{"formula": "(100) Au6Sn3Bi surface", "sg": "Cmc2_1", "case": "9.3 Å film", "xc": "HSE", "density of states within about 0.2 eV of the Fermi level [states/eV per atom]": 0.277}
{"formula": "(101) SrLa3Zn2 surface", "sg": "P4/mmm", "case": "10.9 Å film", "xc": "HSE", "work function [eV]": 3.00}
{"formula": "VRuGa", "sg": "I4mm", "xc": "SG4", "density of states within about 0.2 eV of the Fermi level [states/eV per atom]": 0.511, "mean Fermi velocity [10⁵ m/s]": 3.226}
{"formula": "FePtPd2Ni4", "sg": "Pmmm", "xc": "LDA", "density of states within about 0.4 eV of the Fermi level [states/eV per atom]": 1.257, "spin polarisation near the Fermi level [%]": -39.64, "largest spin moment on one atom [μB]": 2.973}
{"formula": "(10-10) BaAg2Al surface", "sg": "P6_3/mmc", "case": "4.0 Å film", "xc": "HSE", "density of states within about 0.2 eV of the Fermi level [states/eV per atom]": 0.687}
{"formula": "(001) CoNi2 surface", "sg": "I4_1/amd", "case": "10.3 Å film", "xc": "GGA-PBEsol", "remark": "doubtful", "spin polarisation near the Fermi level [%]": -73.60}
{"formula": "(10-10) manganese monoselenide surface", "sg": "P6_3mc", "case": "3.6 Å film", "xc": "SCAN+rVV10", "remark": "not the ground state", "ionization potential [eV]": 4.69}
{"formula": "Pb8SSe6Te", "sg": "Cmmm", "case": "neutral Te-on-Pb antisite defect (next to 6 Se), 32-atom cell", "xc": "r²SCAN0", "remark": "doubtful: the moment doesn't fit the electron count, so bands are partly filled on this k-mesh", "calculated gap between filled and empty levels [eV]": 0.000, "net spin moment of the cell [μB]": 1, "largest spin moment on one atom [μB]": 0.523}
{"formula": "YScRhNi", "sg": "F-43m", "case": "neutral Sc-on-Rh antisite defect, 32-atom cell", "xc": "BEEF-vdW", "density of states within about 0.4 eV of the Fermi level [states/eV per atom]": 0.728}
{"formula": "Hf3Zr2S8Te2", "sg": "Cm", "case": "free-standing 2D crystal, 1 layer", "xc": "r²SCAN+D3(BJ)", "energy of formation [eV per atom]": -1.63}
{"formula": "stannite Cu2HgSnTe4", "case": "W-for-Hg substitution, 1 in 4", "xc": "r²SCAN", "remark": "doubtful: the moment doesn't fit the electron count, so bands are partly filled on this k-mesh", "net spin moment of the cell [μB]": 1.272, "largest spin moment on one atom [μB]": 0.841}
{"formula": "BaNiO3", "sg": "P63mc", "case": "Zr substituting for Ba, 1 in 6", "xc": "PBEsol+DMFT", "largest lasting moment of a d shell in the paramagnet [μB]": 0.715, "largest instantaneous moment of a d shell [μB]": 1.280}
{"formula": "(010) LaSbP2 surface", "sg": "Cm", "case": "4.0 Å film", "xc": "LAK", "ionization potential [eV]": 5.51}
{"formula": "YRh2Bi2", "sg": "Pmmn", "xc": "WC", "density of states within about 0.2 eV of the Fermi level [states/eV per atom]": 0.603}
{"formula": "MgTi2Pt2", "sg": "P4/mbm", "xc": "EAM (force field)", "remark": "doubtful: it relaxed to a cell whose proportions differ from the given one's by over 8%", "shear modulus (Hill average) [GPa]": 34.35, "Young's modulus (Hill average) [GPa]": 94.12, "elastic constant C11 [GPa]": 153.1, "elastic constant C12 [GPa]": 102.1, "elastic constant C13 [GPa]": 98.55, "elastic constant C33 [GPa]": 183.4}
{"formula": "MgGa2SnO6", "sg": "R3", "case": "neutral Sn-on-Mg antisite defect, 40-atom cell", "xc": "r²SCAN50", "calculated widest gap near the Fermi level [eV]": 4.170, "calculated gap between filled and empty levels [eV]": 3.615}